{"formula": "VMo3S6Se2", "sg": "P-6m2", "case": "molybdenum-site bismuth (site 2 of 2), site fraction 1/9", "xc": "r2SCAN+rVV10", "lattice parameter a [Å]": 3.275, "length of lattice vector c [Å]": 24.93, "⟨dNN⟩ (dopant site, 6-fold coordination) [Å]": 2.700, "volume change per atom [%]": 3.667}
{"formula": "SiC", "sg": "P3m1", "case": "silicon-site copper (site 5 of 5), site fraction 1/35", "xc": "r2SCAN", "lattice parameter a [Å]": 3.082, "length of lattice vector c [Å]": 12.61, "⟨dNN⟩ (dopant site, 4-fold coordination) [Å]": 2.006, "volume change per atom [%]": 0.433}
{"formula": "MgHgZn4Te6", "sg": "P3m1", "case": "Au substituting for Mg, 1 in 4", "xc": "r2SCAN", "lattice parameter a [Å]": 4.380, "length of lattice vector c [Å]": 21.92, "⟨dNN⟩ (dopant site, 4-fold coordination) [Å]": 2.734, "volume change per atom [%]": -0.637}
{"formula": "Y2C", "case": "thin film exposing the (11-20) face, ≈7-Å-thick layer", "xc": "PBEsol", "lattice parameter a [Å]": 6.167, "b-axis length [Å]": 6.420, "mean nearest-neighbour distance [Å]": 2.279, "thickness d from the bottommost to the topmost atom [Å]": 5.301}
{"formula": "CsCl-type CoSi", "sg": "Pm-3m", "case": "cobalt-site zinc, 3.12% Zn substitution", "xc": "r2SCAN", "lattice parameter a [Å]": 2.770, "⟨dNN⟩ (dopant site, 8-fold coordination) [Å]": 2.470, "volume change per atom [%]": 0.814}
{"formula": "Hf2Sc3Sb3", "sg": "P6_3/mcm", "case": "antimony-site germanium, site fraction 1/12", "xc": "r2SCAN", "lattice parameter a [Å]": 8.429, "length of lattice vector c [Å]": 5.785, "⟨dNN⟩ (dopant site, 11-fold coordination) [Å]": 3.024, "volume change per atom [%]": -1.031}
{"formula": "rocksalt YN", "sg": "Fm-3m", "case": "yttrium-site zirconium, site fraction 1/27", "xc": "r2SCAN", "lattice parameter a [Å]": 4.880, "⟨dNN⟩ (dopant site, 6-fold coordination) [Å]": 2.324, "volume change per atom [%]": -0.954}
{"formula": "In2ZrF6", "sg": "C2/m", "case": "O substituting for F (site 1 of 2), 1 in 18", "xc": "PBEsol", "lattice parameter a [Å]": 7.051, "b-axis length [Å]": 7.556, "length of lattice vector c [Å]": 6.471, "⟨dNN⟩ at the dopant site [Å]": 1.962, "volume change per atom [%]": -4.319}
{"formula": "wurtzite-stannite Cu2ZnGeS4", "sg": "Pmn21", "case": "Ti substituting for Cu, 1 in 8", "xc": "r2SCAN", "lattice parameter a [Å]": 7.424, "length of lattice vector c [Å]": 6.166}
{"formula": "AgAlTe2", "sg": "I-42d", "case": "Bi substituting for Te, 1 in 16", "xc": "r2SCAN", "lattice parameter a [Å]": 6.386, "length of lattice vector c [Å]": 12.13, "⟨dNN⟩ (dopant site, 4-fold coordination) [Å]": 2.797, "volume change per atom [%]": 0.572}
{"formula": "Cu2SbTe3", "sg": "Cc", "case": "Co substituting for Cu (site 1 of 2), 1 in 12", "xc": "r2SCAN", "lattice parameter a [Å]": 7.434, "b-axis length [Å]": 13.05, "length of lattice vector c [Å]": 7.602, "⟨dNN⟩ (dopant site, 4-fold coordination) [Å]": 2.415, "volume change per atom [%]": -1.369}
{"formula": "Al2Cu3Ni", "sg": "P3m1", "case": "aluminum-site silicon (site 3 of 4), 6.25% Si substitution", "xc": "r2SCAN", "lattice parameter a [Å]": 2.655, "length of lattice vector c [Å]": 24.41, "⟨dNN⟩ (dopant site, 12-fold coordination) [Å]": 2.663, "volume change per atom [%]": -0.351}
{"formula": "hexagonal La2O3", "sg": "P-3m1", "experiment": "a = 3.94, c = 6.13 Å (hexagonal), density 6.51 g/cm³ (approximate)", "xc": "PBEsol", "lattice parameter a [Å]": 3.906, "length of lattice vector c [Å]": 6.040, "ρ [g/cm³]": 6.779, "mean nearest-neighbour distance [Å]": 2.419, "mean La–neighbor distance (7 nearest neighbors) [Å]": 2.509}
{"formula": "PtZrSi", "sg": "Pnma", "case": "silicon-site arsenic, site fraction 1/8", "xc": "r2SCAN", "lattice parameter a [Å]": 6.638, "b-axis length [Å]": 3.927, "length of lattice vector c [Å]": 7.588, "⟨dNN⟩ (dopant site, 9-fold coordination) [Å]": 2.722, "volume change per atom [%]": 0.767}
{"formula": "Au4Ag", "sg": "C2/m", "xc": "r2SCAN", "lattice parameter a [Å]": 9.160, "b-axis length [Å]": 4.141, "length of lattice vector c [Å]": 6.478}
{"formula": "chalcopyrite ZnGeAs2", "sg": "I-42d", "case": "Ga substituting for Ge, 1 in 10", "xc": "r2SCAN", "lattice parameter a [Å]": 5.666, "length of lattice vector c [Å]": 11.20, "⟨dNN⟩ (dopant site, 4-fold coordination) [Å]": 2.441, "volume change per atom [%]": -0.173}
{"formula": "ordered In0.6Ga0.4P0.4As0.6", "sg": "Cm", "xc": "HSE06", "lattice parameter a [Å]": 13.72, "b-axis length [Å]": 4.127, "length of lattice vector c [Å]": 10.14}
{"formula": "SrCa2Mg9", "sg": "R-3m", "case": "Sc substituting for Ca, 1 in 8", "xc": "PBEsol", "lattice parameter a [Å]": 6.184, "length of lattice vector c [Å]": 29.49, "⟨dNN⟩ (dopant site, 16-fold coordination) [Å]": 3.596, "volume change per atom [%]": -1.231}
{"formula": "GaAgAu4", "sg": "P2/m", "xc": "r2SCAN", "lattice parameter a [Å]": 4.090, "b-axis length [Å]": 4.248, "length of lattice vector c [Å]": 6.276, "ρ [g/cm³]": 15.54, "mean nearest-neighbour distance [Å]": 2.804, "mean Ga–neighbor distance (12 nearest neighbors) [Å]": 2.873}
{"formula": "In3Cu2Y3", "sg": "P-62m", "xc": "r2SCAN", "lattice parameter a [Å]": 7.460, "length of lattice vector c [Å]": 3.803, "ρ [g/cm³]": 6.689, "mean nearest-neighbour distance [Å]": 2.910, "separation of the closest pair of atoms [Å]": 2.886}
{"formula": "Ba3Fe2ZnO9", "sg": "P-3m1", "case": "K substituting for Ba (site 1 of 2), 1 in 6", "xc": "r2SCAN", "lattice parameter a [Å]": 5.571, "length of lattice vector c [Å]": 6.834, "⟨dNN⟩ (dopant site, 12-fold coordination) [Å]": 2.777, "volume change per atom [%]": -0.928}
{"formula": "ordered PtCoSi0.5Ge0.5", "sg": "P4mm", "case": "silicon-site gallium, site fraction 1/4", "xc": "r2SCAN", "lattice parameter a [Å]": 3.599, "length of lattice vector c [Å]": 6.179, "⟨dNN⟩ (dopant site, 9-fold coordination) [Å]": 2.527, "volume change per atom [%]": 1.261}
{"formula": "ordered Sn0.8Ge0.2S0.8Se1.2", "sg": "P1", "case": "tin-site gallium (site 4 of 4), site fraction 1/8", "xc": "r2SCAN+D3(BJ)", "lattice parameter a [Å]": 3.668, "b-axis length [Å]": 8.908, "length of lattice vector c [Å]": 11.49, "⟨dNN⟩ (dopant site, 6-fold coordination) [Å]": 2.580, "volume change per atom [%]": -1.744}
{"formula": "V2MgO6", "sg": "C2/m", "case": "vanadium-site niobium, site fraction 1/12", "xc": "PBEsol", "remark": "doubtful: a label or description may not fit the structure that was computed", "lattice parameter a [Å]": 9.916, "b-axis length [Å]": 3.474, "length of lattice vector c [Å]": 7.030, "⟨dNN⟩ (dopant site, 5-fold coordination) [Å]": 1.925, "volume change per atom [%]": 1.118}
{"formula": "PtN2", "sg": "Pa-3", "case": "Ta substituting for Pt, 1 in 8", "xc": "r2SCAN", "lattice parameter a [Å]": 4.863, "⟨dNN⟩ (dopant site, 6-fold coordination) [Å]": 2.140, "volume change per atom [%]": 2.171}
{"formula": "ordered Cd0.25Hg0.5Zn0.25S", "sg": "R3m", "case": "zinc-site aluminum, site fraction 1/4", "xc": "r2SCAN", "lattice parameter a [Å]": 4.098, "length of lattice vector c [Å]": 40.53, "⟨dNN⟩ (dopant site, 4-fold coordination) [Å]": 2.336, "volume change per atom [%]": 1.341}
{"formula": "PtCaGe", "sg": "P2_13", "xc": "r2SCAN", "lattice parameter a [Å]": 6.461, "ρ [g/cm³]": 7.580, "mean nearest-neighbour distance [Å]": 2.645, "separation of the closest pair of atoms [Å]": 2.380}
{"formula": "Zr5N2", "sg": "P-1", "case": "zirconium-site titanium (site 2 of 3), site fraction 1/20", "xc": "r2SCAN", "lattice parameter a [Å]": 5.480, "b-axis length [Å]": 6.238, "length of lattice vector c [Å]": 7.735, "⟨dNN⟩ (dopant site, 2-fold coordination) [Å]": 2.131, "volume change per atom [%]": -1.056}
{"formula": "In2Si2O7", "sg": "C2/m", "case": "Nb substituting for Si, 25% Nb", "xc": "r2SCAN", "lattice parameter a [Å]": 6.650, "b-axis length [Å]": 8.748, "length of lattice vector c [Å]": 4.902, "⟨dNN⟩ (dopant site, 4-fold coordination) [Å]": 1.902, "volume change per atom [%]": 5.856}
{"formula": "Ga2IrCr", "sg": "Fm-3m", "case": "gallium-site germanium, site fraction 1/16", "xc": "r2SCAN", "lattice parameter a [Å]": 6.091, "⟨dNN⟩ (dopant site, 8-fold coordination) [Å]": 2.620, "volume change per atom [%]": 0.491}
{"formula": "ordered Cd1.5Zn0.5SnO4", "sg": "Imm2", "case": "tin-site antimony, site fraction 1/4", "xc": "r2SCAN", "lattice parameter a [Å]": 6.362, "b-axis length [Å]": 6.441, "length of lattice vector c [Å]": 9.283, "⟨dNN⟩ (dopant site, 6-fold coordination) [Å]": 2.047, "volume change per atom [%]": 1.220}
{"formula": "TiZr2GeO8", "sg": "I-4", "case": "germanium-site antimony, site fraction 1/4", "xc": "r2SCAN", "lattice parameter a [Å]": 4.962, "length of lattice vector c [Å]": 10.54, "⟨dNN⟩ (dopant site, 4-fold coordination) [Å]": 1.982, "volume change per atom [%]": 1.880}